## trigonal Ta₂Mo (P3̄m1)
DFT (PBEsol) results
min. optical phonon freq. at Γ (imag. as negative): 123.0 cm⁻¹

## RhPdNiAl (F-43m)
DFT (PBEsol) results
min. optical phonon freq. at Γ (imag. as negative): 164.1 cm⁻¹

## KSrBr3 (Cmcm)
SevenNet-l3i5 (machine-learned potential) results
min. optical phonon freq. at Γ (imag. as negative): 22.70 cm⁻¹

## rhombohedral InGaAl₃P₅ (R3m)
DFT (PBEsol) results
min. optical phonon freq. at Γ (imag. as negative): 48.15 cm⁻¹

## Pt3Bi4Te2 (P31m)
DFT (PBEsol) results
min. optical phonon freq. at Γ (imag. as negative): 50.37 cm⁻¹

## cubic Nb₂VMo (Fm3̄m)
DFT (PBEsol) results
min. optical phonon freq. at Γ (imag. as negative): 211.9 cm⁻¹

## InBiTe2 (R3m)
SevenNet-0 (machine-learned potential) results
min. optical phonon freq. at Γ (imag. as negative): 44.24 cm⁻¹

## tetragonal CdHg₄SSe₄ (I4̄m2)
Stillinger-Weber (force field) results
min. optical phonon freq. at Γ (imag. as negative): 39.01 cm⁻¹